{"compound": "ZrPdGe", "space_group": "Pnma", "system": "titanium on the zirconium site, 25% Ti-doped", "method": "HSE06", "calculated gap between the highest occupied and lowest unoccupied levels [eV]": 0.000}
{"compound": "LiSbS", "space_group": "P2_1/m", "method": "HISS", "calculated gap between the highest occupied and lowest unoccupied levels [eV]": 0.000}
{"compound": "CsGaBr4", "space_group": "Pnma", "system": "neutral vacant gallium site, 24 atoms/cell", "method": "DD-RSH-CAM", "calculated gap between the highest occupied and lowest unoccupied levels [eV]": 3.685, "net spin magnetic moment per cell [Bohr magnetons]": 1, "largest local spin magnetic moment μ_spin [Bohr magnetons]": 0.379}
{"compound": "TiSn3S4Te4", "space_group": "Cm", "method": "HISS", "calculated gap between the highest occupied and lowest unoccupied levels [eV]": 0.051}
{"compound": "Co2MoSi3", "space_group": "R3m", "system": "aluminum on the silicon site (site 1 of 3), on 1 of 12 sublattice sites", "method": "PBEsol+U", "calculated gap between the highest occupied and lowest unoccupied levels [eV]": 0.000}
{"compound": "ThZrTiO6", "space_group": "Cm", "system": "neutral vacant thorium site, 36 atoms/cell", "method": "PBEsol", "calculated gap between the highest occupied and lowest unoccupied levels [eV]": 0.181}
{"compound": "HgZnSe2", "space_group": "I-42d", "system": "Ga substituting for Zn, 1 in 8", "method": "LDA", "calculated gap between the highest occupied and lowest unoccupied levels [eV]": 0.000}
{"compound": "Re2SeTe3", "space_group": "P-1", "system": "neutral native rhenium interstitial, 36 atoms/cell", "method": "r2SCAN+rVV10", "calculated gap between the highest occupied and lowest unoccupied levels [eV]": 0.086}
{"compound": "Cd2HgS2Te", "space_group": "I-4m2", "system": "bismuth on the tellurium site, on 1 of 5 sublattice sites", "method": "HSE06", "calculated gap between the highest occupied and lowest unoccupied levels [eV]": 0.000, "largest local spin magnetic moment μ_spin [Bohr magnetons]": 0.271}
{"compound": "Tl3FeCl5", "space_group": "Fmmm", "method": "HSE12s", "calculated gap between the highest occupied and lowest unoccupied levels [eV]": 3.852, "largest local spin magnetic moment μ_spin [Bohr magnetons]": 3.655}
{"compound": "W3MoS6Se2", "space_group": "P-6m2", "system": "neutral S vacancy (site 2 of 3), 36-atom cell", "method": "GFN1-xTB (tight binding)", "remark": "doubtful: it relaxed to a cell whose proportions differ from the given one's by over 8%", "calculated gap between the highest occupied and lowest unoccupied levels [eV]": 0.021}
{"compound": "Ga4Al2P3Sb3", "space_group": "Pm", "method": "rev-vdW-DF2", "calculated gap between the highest occupied and lowest unoccupied levels [eV]": 0.055}
{"compound": "ZrGe2O6", "space_group": "C2/c", "system": "vanadium on the zirconium site, on 1 of 4 sublattice sites", "method": "DD-RSH-CAM", "calculated gap between the highest occupied and lowest unoccupied levels [eV]": 6.302, "net spin magnetic moment per cell [Bohr magnetons]": 1, "largest local spin magnetic moment μ_spin [Bohr magnetons]": 0.864}
{"compound": "Cu2ZnGeS3Te", "space_group": "Cm", "system": "neutral antisite zinc on the tellurium sublattice, 32 atoms/cell", "method": "PBEsol", "calculated gap between the highest occupied and lowest unoccupied levels [eV]": 0.087}
{"compound": "Pb2CdSnSe4", "space_group": "R-3m", "method": "LDA", "calculated gap between the highest occupied and lowest unoccupied levels [eV]": 0.141}
{"compound": "Hg4Zn3Te7", "space_group": "Cm", "system": "indium on the mercury site (site 4 of 4), on 1 of 12 sublattice sites", "method": "r2SCAN", "calculated gap between the highest occupied and lowest unoccupied levels [eV]": 0.000}
{"compound": "w-BN", "system": "arsenic on the boron site, on 1 of 36 sublattice sites", "method": "GFN1-xTB (tight binding)", "calculated gap between the highest occupied and lowest unoccupied levels [eV]": 3.922}
{"compound": "alpha-As2Te3", "system": "tungsten on the arsenic site (6-fold site), on 1 of 12 sublattice sites", "method": "optB86b-vdW", "remark": "doubtful: the moment doesn't fit the electron count, so bands are partly filled on this k-mesh", "calculated gap between the highest occupied and lowest unoccupied levels [eV]": 0.000}
{"compound": "antiperovskite Ba3SnO", "space_group": "Pm-3m", "system": "La substituting for Ba, 4.17% La", "method": "HSE06", "calculated gap between the highest occupied and lowest unoccupied levels [eV]": 0.000}
{"compound": "Ca3MgO4", "space_group": "Pmmm", "system": "neutral vacant oxygen site (site 3 of 3), 32 atoms/cell", "method": "PBE0", "calculated gap between the highest occupied and lowest unoccupied levels [eV]": 3.056}
{"compound": "MgZn4S4Te", "space_group": "R3m", "system": "antimony on the sulfur site (site 3 of 4), on 1 of 16 sublattice sites", "method": "HSE06", "calculated gap between the highest occupied and lowest unoccupied levels [eV]": 0.000}
{"compound": "pilsenite (Bi4Te3)", "method": "MS0", "calculated gap between the highest occupied and lowest unoccupied levels [eV]": 0.000}
{"compound": "Sb2Se2Te", "space_group": "R-3m", "method": "rev-vdW-DF2", "calculated gap between the highest occupied and lowest unoccupied levels [eV]": 0.163}
{"compound": "HfSn3S6Se2", "space_group": "Pm", "system": "neutral vacant tin site (next to 2 S and 4 Se), 24 atoms/cell", "method": "mTASK", "calculated gap between the highest occupied and lowest unoccupied levels [eV]": 0.000}
{"compound": "SnClBr", "space_group": "Pnma", "system": "neutral vacant tin site, 24 atoms/cell", "method": "LDA", "calculated gap between the highest occupied and lowest unoccupied levels [eV]": 0.800}
{"compound": "In5Ga3As8", "space_group": "Pm", "system": "neutral vacant arsenic site (site 5 of 8), 32 atoms/cell", "method": "r2SCAN+D3(BJ)-ATM", "calculated gap between the highest occupied and lowest unoccupied levels [eV]": 0.000}
{"compound": "chalcopyrite AgInSe2", "space_group": "I-42d", "method": "vdW-DF2", "calculated gap between the highest occupied and lowest unoccupied levels [eV]": 0.148}
{"compound": "Cd2HgO3", "space_group": "R-3m", "system": "gold on the cadmium site, on 1 of 8 sublattice sites", "method": "N12", "calculated gap between the highest occupied and lowest unoccupied levels [eV]": 0.000}
{"compound": "AuGa5Te8", "space_group": "C2", "method": "MS-B86bl", "calculated gap between the highest occupied and lowest unoccupied levels [eV]": 0.055}
{"compound": "Ge2As2Te5", "space_group": "P-3m1", "system": "palladium on the germanium site, 25% Pd-doped", "method": "LDA", "calculated gap between the highest occupied and lowest unoccupied levels [eV]": 0.000}
{"compound": "CuSiO3", "space_group": "Pmma", "system": "palladium on the copper site, on 1 of 6 sublattice sites", "method": "r2SCAN+D3(BJ)", "remark": "not the ground state", "calculated gap between the highest occupied and lowest unoccupied levels [eV]": 1.391}
{"compound": "ferroelectric LiNbO3", "space_group": "R3c", "system": "neutral F interstitial, 40-atom cell", "method": "evGW@r2SCAN", "calculated gap between the highest occupied and lowest unoccupied levels [eV]": 3.392}